First-principles data

Formula & Symmetry & Functional & ρ [g/cc] & E_coh [eV atom⁻¹] & DOS at the Fermi level [per eV per atom] \\
\hline
Li12Cd3Al3Sn2 & R3m & DFT-r2SCAN & 3.55 & 2.27 & 0.243 \\